Simulation summary

Calculations on thermal atomic layer deposition of Rh on Rh(211) from Rh(CH2CHCH2)(CO)2 and HCOOH, with Rh(CH2CHCH2)(CO)2 dosed first (doses: 10 Pa for 2 s then 100 Pa for 10 s, with 5 s purges) with a mean-field microkinetic model on RPBE//rev-vdW-DF2 (worse than guessing on published processes) (remark: this model missed its lab check; every site acts as a step edge in the model; the precursor already loosens a ligand as it lands; the model has no sink for the precursor's carbon, so any that stays limits growth; no growth of Rh, with solid C favoured; that may be false, as this functional puts deposition too far uphill) yield a net Rh gain per ALD cycle at a substrate temperature of 100 °C of 0.00 atoms/nm², a net Rh gain per ALD cycle at a substrate temperature of 200 °C of 0.00 atoms/nm² and a net Rh gain per ALD cycle at a substrate temperature of 300 °C of 0.00 atoms/nm².
With a mean-field microkinetic model on rev-vdW-DF2 (worse than guessing on published processes), we obtain for the RhCp(C2H4)2/Si2H6 thermal ALD process for RhSi on Si-terminated RhSi(011) (MnP type, b < a < c setting) (doses: 10 Pa for 2 s then 100 Pa for 10 s, with 5 s purges) (remark: this model missed its lab check; the model has no sink for the precursor's carbon, so any that stays limits growth; no growth of RhSi, with solid SiC favoured; that may be false, as this functional puts deposition too far uphill) a net Rh gain per ALD cycle at a substrate temperature of 100 °C of 0.00 atoms/nm² and a net Si gain per ALD cycle at a substrate temperature of 100 °C of 0.00 atoms/nm².